{"formula": "ScCuSi", "sg": "Pnma", "case": "spin-orbit: if heavy", "xc": "linear response in r2SCAN", "electron-phonon coupling constant λ": 0.19}
{"formula": "Zr4Ga5", "sg": "I4/mmm", "xc": "linear response in r2SCAN", "electron-phonon coupling constant λ": 0.44}
{"formula": "HoCd₂", "sg": "P6/mmm", "xc": "linear response in PBEsol", "electron-phonon coupling constant λ": 0.47}
{"formula": "CaTi₂N₃", "sg": "P-3m1", "xc": "linear response in PBEsol", "electron-phonon coupling constant λ": 0.64}
{"formula": "La4Zn2O", "sg": "I4/mmm", "xc": "linear response in r2SCAN", "electron-phonon coupling constant λ": 0.25}
{"formula": "rocksalt YS", "sg": "Fm-3m", "xc": "linear response in PBEsol", "electron-phonon coupling constant λ": 0.58}
{"formula": "Y2N", "sg": "R-3m", "xc": "linear response in r2SCAN", "electron-phonon coupling constant λ": 0.47}
{"formula": "Y₃RuAl₃Si₂", "sg": "P-62m", "xc": "linear response in r2SCAN", "electron-phonon coupling constant λ": 0.21}
{"formula": "Ti4BN2", "sg": "Cmcm", "case": "spin-orbit: if heavy", "xc": "linear response in r2SCAN", "electron-phonon coupling constant λ": 0.41}
{"formula": "Hf₃Nb₂B₆", "sg": "Cmmm", "xc": "linear response in r2SCAN", "electron-phonon coupling constant λ": 0.32}
{"formula": "MgSc₂S₃", "sg": "P-3m1", "xc": "linear response in r2SCAN", "electron-phonon coupling constant λ": 0.57}
{"formula": "PmAl₃", "sg": "P6₃/mmc", "xc": "linear response in r2SCAN", "electron-phonon coupling constant λ": 0.29}